Computed values

Al(CH$_{3}$) + H → Al + CH$_{4}$ (all species adsorbed on Ru(0001)) | rev-vdW-DF2 (remark: this method missed its lab check) | activation barrier from the separately adsorbed reactants 1.76 eV
amorphous InGaZnO4 of low density (5.24 g/cm³), Zn atom (bonded to 4 O; 3.16 Å from the defect) at an O vacancy holding one H (charge -1; as H on metal; the missing O was bonded to 1 In, 1 Ga and 1 Zn; nearest metals Ga at 1.8 Å, Zn at 2.1 Å, In at 2.3 Å, Zn at 2.9 Å and Zn at 3.2 Å) | r2SCAN (remark: not checked against measurements; a learned potential made the glass; it may ionize in a larger cell; metals trap two of the electrons, and in HSE06 such forms are almost never as stable as charge +1; without the cell's charged background, about 0.2 eV higher per unit of positive charge; with the core hole its sign may differ) | initial-state Zn 1s binding-energy shift (relative to its element's mean in the defect-free film) -0.05 eV | initial-state Zn 1s binding-energy shift (relative to the same atom without the defect) 0.11 eV
aqueous cleavage of the Si-H bond of Si(SiH3)3-H (a cluster model of silicon) by OH⁻ with N(CH3)4⁺, associative reaction path, 1 M etchant as a preformed complex, 3 added explicit waters | ωB97M-V/C-PCM//B3LYP-D4 (remark: this method missed its lab check; the change with temperature is unreliable) | log10 of the Eyring rate per bond in s⁻¹ (80 °C, 1 mol/L of preassociated etchant) 1.2
alpha-quartz SiO$_{2}$ [No. 154], ($\mathrm{S_{O}}$ + $\mathrm{Cu_{i}}$) complex, charge +1, atom: Cu with 3 O at 1.97 to 2.30 Å and 1 S at 2.13 Å, part of the defect | r2SCAN ΔSCF (remark: such values missed their lab check, which had only other elements) | core-level Cu 2p binding-energy shift (relative to interstitial Cu at charge +1) 0.00 eV | initial-state part of the Cu 2p shift (relative to interstitial Cu at charge +1) 0.35 eV | final-state (screening) part of the Cu 2p shift (relative to interstitial Cu at charge +1) -0.35 eV
TiN (100), bare, RuO4 adsorbed on a full inhibitor layer of thiophene (bound by thiophene → C4H3S* + ½ H2; 3.9 per nm²), less one molecule per cell,, cell footprint 1.78 nm² | rev-vdW-DF2//r2SCAN+rVV10 (remark: not checked against measurements; its electronic state is in doubt) | molecular adsorption energy (negative if bound) -3.99 eV
amorphous 3:2:1 indium-gallium-zinc oxide, H atom (neighbours Zn at 1.77 Å (which has 5 O), In at 2.19 Å (4 O); nearest O at 2.54 and 2.70 Å) at an O vacancy holding one H (charge 0; as H on metal; the missing O was bonded to 1 In, 2 Ga and 1 Zn; nearest metals In at 1.8 Å, Ga at 2.0 Å, Zn at 2.2 Å, Ga at 2.5 Å and Ga at 3.5 Å) | LAK on r2SCAN geometries (remark: a learned potential made the glass; it may ionize in a larger cell; this form is never the stable one in HSE06) | net s spin on the atom (in its PAW sphere) 0.072 electrons
beta-Si$_{3}$N$_{4}$, ($\mathrm{Hf_{Si}}$ + $\mathrm{P_{Si}}$) complex, -1 charge state, slightly distorted from Cs to C1 symmetry | RPBE at r2SCAN's lattice (remark: the structure may be metastable in r2SCAN) | bond length P-N (the shortest at the defect) 1.629 Å
the reaction SiH* → H* + Si* on Mo(110) precovered with 10.7 O per nm², 1.12 nm² cell | r2SCAN+rVV10//rev-vdW-DF2 (remark: the same calculation in rev-vdW-DF2 missed its lab check on clean surfaces' barriers; the layer rearranges into a lower form than its reference; the layer has a lower arrangement that the search missed; the barrier may be far too high, as the path may not begin at the reactant's lowest pose; the layer rearranges into a higher form than its reference, and a lower one may exist; the saddle is mainly another motion than the bond's breaking) | reverse activation barrier from the separately adsorbed products 0.48 eV
OH-terminated amorphous HfO$_{2}$ (6.7 OH nm⁻²), MoCl5 adsorbed, cell footprint 1.19 nm² | transition-state theory on r2SCAN+rVV10 (remark: not checked against measurements; includes a rearrangement of the surface; one patch of a glass that a learned potential made) | Arrhenius activation energy of molecular desorption (250 °C) 2.83 eV | log10 of the prefactor of molecular desorption in s⁻¹ (250 °C) 18.0 | log10 of the rate constant of molecular desorption in s⁻¹ (150 °C) -15.7 | log10 of the rate constant of molecular desorption in s⁻¹ (250 °C) -9.3 | log10 of the rate constant of molecular desorption in s⁻¹ (350 °C) -4.9 | log10 of the rate constant of molecular desorption in s⁻¹ (450 °C) -1.8
reaction Al(CH3CH(CH2)CH3)2(CH2CHCH2)* → Al(CH3CH(CH2)CH3)2* + CH2CHCH2* on Al/Rh-terminated RhAl(110) | RPBE//rev-vdW-DF2 (remark: the barrier may be far too high, as the path may not begin at the reactant's lowest pose; the path may not begin at the reactant's pose; no saddle was found on the path) | energy of the proposed path's top relative to the gas-phase reactant -0.30 eV
the gas-phase reaction Hf(NMe2)3(dmae) → Hf(NMe2)3 + dmae, dmae: 2-dimethylaminoethoxo | a collision-limit estimate on PBE0-D3(BJ) (remark: not checked against measurements) | log10 of an upper bound on the high-pressure rate constant in s⁻¹ (200 °C) -34.1 | log10 of an upper bound on the high-pressure rate constant in s⁻¹ (300 °C) -24.4 | log10 of an upper bound on the high-pressure rate constant in s⁻¹ (400 °C) -17.6
bare Co(0001) surface, bis(ethylcyclopentadienyl)ruthenium adsorbed on a full inhibitor layer of butanethiol (bound by BuSH → C4H9S* + ½ H2; 6.1 per nm²), cell footprint 1.47 nm² | optB88-vdW//r2SCAN+rVV10 (remark: not checked against measurements) | molecular adsorption energy (negative if bound) -0.68 eV
pristine Cu(110), surface Cu atom (bonded to 11 Cu; 1.1 Å below the surface's top heavy atom; one of 12 alike) | r2SCAN ΔSCF on r2SCAN+rVV10 geometries | core-level Cu 2p3/2 binding energy (from the Fermi level, calibrated to one measured line) 932.71 eV | core-level Cu 2p3/2 binding-energy shift (relative to the substrate's own line) -0.09 eV | initial-state part of the Cu 2p3/2 shift (relative to the substrate's own line) -0.10 eV | final-state (screening) part of the Cu 2p3/2 shift (relative to the substrate's own line) 0.01 eV
hydroxylated wurtzite ZnO(0001) with a bridging OH density of 5.6 × 10¹⁴ cm⁻², C atom (bonded to 3 H and C) of intact adsorbed EtOH, surface coverage 0.92 nm⁻² | r2SCAN+rVV10 (remark: the slab has an unscreened polarization field; at best metastable, as a reacted form is lower; a bond of the surface opens) | shortest bond length C-H 1.09 Å | longest bond length C-H 1.10 Å | bond length C-C 1.51 Å | height above the adsorbate-free surface's top heavy atom 1.8 Å
H-terminated Si(100)-(2×1), one H per surface dimer atom, reaction SiH3Me → SiH2Me* + H* (opening one of the surface's Si-Si bonds; SiH3Me = methylsilane), 1.18 nm² periodic slab, gas held at 10 Pa | transition-state theory on ωB97M-V//r2SCAN+rVV10 (remark: r2SCAN+rVV10 missed its lab check on sticking probabilities) | log10 of the net rate per site in s⁻¹, ignoring competing reactions (150 °C) -22.6 | log10 of the net rate per site in s⁻¹, ignoring competing reactions (250 °C) -17.9 | log10 of the net rate per site in s⁻¹, ignoring competing reactions (350 °C) -14.7 | log10 of the net rate per site in s⁻¹, ignoring competing reactions (450 °C) -12.3
diamond-cubic Ge, ($\mathrm{Si_{Ge}}$ + $\mathrm{H_{i}}$) complex, at the measured lattice, charge -1, C3v symmetry, local vibrational mode: the 2nd highest of 3, a bend or wag of H across its bond to Si, 2-fold degenerate | RPBE (remark: the cell may be too small) | harmonic wavenumber (64-site cell, one k-point) 785 cm-1